DFT results

tantalum niobium carbide (TaNbC) [P3m1], (11-20) slab, t_film = 6.2 Å by PBEsol → surface energy 3.64 J/m²
rock-salt AlAs(001) surface [Fm-3m], t_film = 7.9 Å by PET-MAD-S 1.6 (machine-learned potential) → surface energy 0.52 J/m²
β-Sn [I41/amd], (100) surface, 14.5 Å film by PET-OMat-S (machine-learned potential) → surface energy 0.37 J/m²; vs lab value: Sn (I41/amd): mean surface energy = 0.685 J/m² (solid-vapour, at the melting point)
stishovite (SiO2) [P4_2/mnm], (001) slab, t_film = 5.4 Å by r²SCAN (remark: doubtful: it includes the strain energy of another functional's geometry) → surface energy 1.08 J/m²; vs lab value: SiO2 (amorphous): mean surface energy = 0.259 J/m² (296 K, heat of solution)
Pd2Ni5 intermetallic [C2/m], (100) slab, t_film = 8.0 Å by MEAM (force field) → surface energy 1.95 J/m²
KTlBr2 [P-3m1], (11-20) surface, 6.8 Å film by PBE (remark: doubtful: it includes the strain energy of another functional's geometry) → surface energy 0.23 J/m²
In2Ga2AlP5 [R3m], (11-20) surface, 6.0 Å film by PET-OMat-S+D3(BJ) (machine-learned potential) → surface energy 0.93 J/m²
GaIn2PAs2(11-20) surface [P3m1], t_film = 6.3 Å by PET-OMat-S (machine-learned potential) → surface energy 0.47 J/m²